First-principles data

Task: estimate the r2SCAN result for Ag2S (Cmcm, no. 63) (P21/c symmetry prior to optimization).
Answer: formation energy -0.13 eV per atom
When Ag2S (α, orthorhombic, P21/c) is measured, the formation enthalpy is -32.6 kJ/mol, or -0.113 eV/atom (298 K).

Q: What does PBE give for Ti2N2Se (Cmc21, no. 36) (remark: doubtful: it includes the strain energy of another functional's geometry)?
A: The formation energy is -1.18 eV per atom.

Q: What does SevenNet-0 (machine-learned potential) give for Ba3BPO7 (P63mc, no. 186)?
A: The formation energy is -2.87 eV per atom.

Q: What does PBE give for MgCu2 (Fd-3m)?
A: The formation energy is -0.15 eV per atom.
In the lab, it shows a formation enthalpy of -33.9 kJ/mol (MgCu2 type (C15), 298 K).